First-principles data

| formula | symmetry | functional | result |
|---|---|---|---|
| C₆H₁₄ClNO₅ | P2₁ | r2SCAN+rVV10 | conduction-band effective mass along b 1.8 m_0; electron effective mass along a direction 12° from [101] 1.8 m_0; electron effective mass along a direction 6° from [101̄] 5.0 m_0 |
| Ti₃Ir₂CuGa₂Al | Amm2 | r2SCAN | E_f -0.73 eV per atom |
| Pt₉CuAl₂ | P4/mmm | r2SCAN | number of electrons in occupied 5d states per Pt atom 9.0; EF-referenced center of mass of the occupied Pt 5d partial DOS -3.58 eV; number of electrons in occupied 3d states per Cu atom 9.7; EF-referenced center of mass of the occupied Cu 3d partial DOS -2.25 eV; number of electrons in occupied 3p states per Al atom 2.1; EF-referenced center of mass of the occupied Al 3p partial DOS -5.09 eV |
| Eu₃BiV₄O₁₆ | C222 | r2SCAN | E_f -2.76 eV per atom |
| AuSBr | P2₁/c | r2SCAN+rVV10 | conduction-band effective mass along b 0.84 m_0; conduction-band effective mass at 20° from the c axis 1.4 m_0; electron mass in a direction 20° away from the perpendicular to the b–c plane 3.5 m_0 |
| MgMnRhPt | F4̄3m | r2SCAN | shear modulus G 74.4 GPa; elastic modulus 192 GPa; transverse contraction ratio 0.29; density 10.7 g/cc; bulk modulus (K) 154 GPa; Ranganathan–Ostoja-Starzewski anisotropy index 0.55 |
| Ca₃Ir₂As₃ | Cmcm | r2SCAN | volume 20.8 Å3/atom |
| Sc₄Os₇Ge₆ | Im3̄m | r2SCAN | 400–700 nm absorption cross section per volume of a sphere in water in the small-particle limit 10 μm²/μm³; 700–1350 nm absorption cross section per volume of a sphere in water in the small-particle limit 5.1 μm²/μm³ |
| MgIn₂F₄ | C2/c | r2SCAN | magnesium electric field gradient (Vzz) -0.51 ×10²¹ V/m²; EFG asymmetry (Mg) 0.93; magnitude of the Mg quadrupole coupling constant 2.46 MHz; frequency of the uppermost Mg NQR line 0.658 MHz; indium electric field gradient (Vzz) -8.71 ×10²¹ V/m²; EFG asymmetry (In) 0.42 |
| Ca2PtGe2Si | Fmmm | r2SCAN | 400–700 nm absorption cross section per volume of a sphere in water in the small-particle limit 12 μm²/μm³; 700–1350 nm absorption cross section per volume of a sphere in water in the small-particle limit 8.5 μm²/μm³ |
| Sc₄Mg₃Al | R3̄m | r2SCAN | reflectance (λ = 450 nm) 56 %; reflectance (λ = 550 nm) 55 %; reflectance (λ = 633 nm) 57 %; reflectance (λ = 650 nm) 57 % |
| Na₃Bi₂MnSe₆ | P1̄ | r2SCAN+rVV10 | electron effective mass for density of states calculations 1.2 m_0; effective density of states in the conduction band at 300 K 3.3e+19 cm^-3; energy separation to the next conduction band of the same spin 1.88 eV; spin splitting between the conduction band edges 1.62 eV; hole effective mass mh* 0.96 m_0; effective hole mass for density of states calculations 1.2 m_0 |